Calculated properties

compound, case, functional, isotropic ¹³C hyperfine coupling constant [MHz], axial component b of the carbon-13 hyperfine tensor (A∥ = a + 2b) [MHz], site spin magnetisation (Voronoi-cell integration) [electrons]
diamond (C), "point defect Fe(C), charge -1, spin 1/2, about C3v symmetry, nucleus: C with 3 C at 1.49 to 1.52 Å and 1 Fe at 1.75 Å, 1.75 Å from the atom with the most spin, mean of 3 alike", PBEsol on HSE06 geometries, -7.63, 1.88, 0.016